{"compound": "HfZr3Ti4Ge4", "space_group": "Amm2", "system": "-1.2% biaxial strain in the (010) plane", "method": "r2SCAN meta-GGA", "DOS within ~0.4 eV of EF [states/eV per atom]": 0.897, "strain energy [meV atom⁻¹]": 4.580, "average in-plane stress (σxx + σyy)/2 (tensile > 0) [GPa]": -3.469}
{"compound": "PdPt2Fe3", "space_group": "P4/mmm", "system": "parallel (FM) spin order", "method": "DFT (PBEsol)", "DOS within ~0.4 eV of EF [states/eV per atom]": 0.754, "spin polarisation of the electronic states near the Fermi level [%]": -38.09, "maximum local spin moment [Bohr magnetons]": 2.892}
{"compound": "HgIn4Te3", "space_group": "P2/c", "method": "OFR2", "DOS within ~0.4 eV of EF [states/eV per atom]": 0.355}
{"compound": "Sn2VHfS8", "space_group": "P3m1", "system": "FM ordering", "method": "r2SCAN+D3(BJ)", "DOS within ~0.4 eV of EF [states/eV per atom]": 0.232, "spin polarisation of the electronic states near the Fermi level [%]": 84.94, "maximum local spin moment [Bohr magnetons]": 1.464}
{"compound": "PdPtRhCr", "space_group": "P4mm", "system": "-1.5% biaxial strain parallel to (100)", "method": "HSE06 hybrid DFT", "DOS within ~0.4 eV of EF [states/eV per atom]": 0.539, "maximum local spin moment [Bohr magnetons]": 3.149}
{"compound": "Cu4Ge2Se3S3", "space_group": "Pmm2", "system": "ordered Pmm2 structure with 50% unlike-atom pairs", "method": "r2SCAN meta-GGA", "DOS within ~0.4 eV of EF [states/eV per atom]": 0.337, "relative energy vs. the Pmm2 ordering with 56% heteroatomic pairs [meV atom⁻¹]": 70.09}
{"compound": "SnTi3Se3Te5", "space_group": "P3m1", "system": "same cell size and shape as Ti3VSe3Te5", "method": "TM", "DOS within ~0.4 eV of EF [states/eV per atom]": 0.611}
{"compound": "Pb3AuPd12", "space_group": "P4/mmm", "method": "r2SCAN meta-GGA", "DOS within ~0.4 eV of EF [states/eV per atom]": 0.694}